[DFT (r2SCAN)] Ti2Y2Si2O11 (P2_1/c): net magnetic moment μ = 0.00 μB per atom
[DFT (r2SCAN)] Sr3VO4N (P21/c), (100) surface (remark: on (100), next to O and Sr): kinetic barrier to dissociation of surface-bound H2 with the r2SCAN meta-GGA = 0.12 eV, r2SCAN TS energy for H2 dissociation relative to the gas-phase molecule and clean surface = -0.03 eV, E_ads(dissociated H2, adjacent fragments, r2SCAN) = -0.48 eV
[r2SCAN+rVV10] RbAsSeS5 (Pmn21): cell volume per atom = 28.3 Å³/atom
[GW (G₀W₀@r2SCAN)] PdSr2O3 (Immm), start: r²SCAN: calculated VBM–CBM gap = 2.18 eV